optB88-vdW//rev-vdW-DF2 predicts that the reaction Zr(N(CH3)2)2(Cp)* → Zr(N(CH3)2)(Cp)* + N(CH3)2* on Al-terminated D023-ZrAl3(110) (remark: this method puts whole depositions too far uphill) has a reaction energy (each species adsorbed separately) of -0.74 eV.
harmonic transition-state theory on RPBE//rev-vdW-DF2 gives CH3CH2I* dissociation to CH3CHI* + H* on CO/Rh(111) with 9.9 CO species/nm² (1.01 nm² cell) a log10 of the reaction probability per collision from the gas (300 °C, if the layer doesn't block it) of -27.0.
r²SCAN predicts that antipolar orthorhombic (Pbca) Hf0.5Zr0.5O2 doped with 3.12 cat.% Zn, charge-compensated by oxygen vacancies on 1.56% of the O sites (clamped to the polar phase's (001) plane at +2% biaxial strain, in its own lowest orientation, one quasi-random Zr16Hf15ZnO63 cell) (remark: not checked against measurements) has a shortest edge of the pseudocubic cell of 4.952 Å, a middle edge of the pseudocubic cell of 5.150 Å and a longest edge of the pseudocubic cell of 5.366 Å.
r²SCAN gives an unsupported (10-10) film with a thickness of 0.44 nm, made of Pt2Al3 [P-3m1] (4 atomic layers, both faces Al-terminated, 300 K, current along [1-210], by projection on atomic spheres) (remark: very sensitive to the Fermi level) a share of the ballistic conductance (layer 1 from the top, Al) of 16.2 % and a share of the ballistic conductance (layer 2 from the top, Al/Pt) of 33.8 %.
DD-r2SCAN predicts that the V_La–N_O pair in rhombohedral LaAlO3 [R-3c] (in its lowest form at each charge) (remark: rough, as the host's stress is far from linear; the supercell may bias an open shell's anisotropy; not checked against measurements) has a slope of the formation energy with tensile biaxial strain in the (001) plane (charge +1, Fermi level at the valence band top) of -50 meV/%, a slope of the formation energy with tensile strain under uniaxial stress along [100] (charge +1, Fermi level at the valence band top, minimum over orientations) of -90 meV/% and a slope of the formation energy with tensile strain under uniaxial stress along [100] (charge +1, Fermi level at the valence band top, maximum over orientations) of 30 meV/%.
HISS gives Te on Si's site next to interstitial O in diamond cubic Si [Fd-3m] (net spin 1 μB at charge +1 and 0 μB at charge 0) (remark: depends on the cell's size; such barriers missed their lab check, and real ones can be far lower) a Marcus capture barrier (electron capture at charge +1) of 0.12 eV.
RPBE//r2SCAN+rVV10 predicts that the etch step HBr(g) → Br (on 1 W) + H (on 1 O) (HBr splitting its H-Br bond, starting over W and O) on pristine monoclinic WO3(001) (1.08 nm² cell) (remark: not checked against measurements) has an adsorption energy before reaction (negative if bound) of 0.15 eV and a reaction energy (from the separated reactants to the product) of 0.23 eV.
DLPNO-CCSD(T)/CBS//B3LYP-D4 plus ωB97M-V/SMD solvation gives Si–O bond scission of SiF2–O by HF together with the H3O⁺ cation in water, cyclic SiF2O(SiH2O) (cluster model for strained SiO2) (3 further explicit waters, etchant at 1 mol/L, its parts already together, associative path) (remark: this method missed its lab check; the change with temperature is unreliable; rough, as its top isn't a saddle) a log10 of the Eyring rate per bond in s⁻¹ (80 °C, 1 mol/L of preassociated etchant) of 5.8.